Calculated properties

[PBE0-D3(BJ)/SMD//B3LYP-D4] formation of CH₃COOH and Si(OH)₃(OSiF₃) from CH₃C(O)OOH and Si(OH)₃(SiF₃) in aqueous solution, un-ionized molecules at 1 M in pure water, without explicit solvation (remark: checked against only a few measurements): G(products) − G(reactants) at 25 °C = -558.8 kJ/mol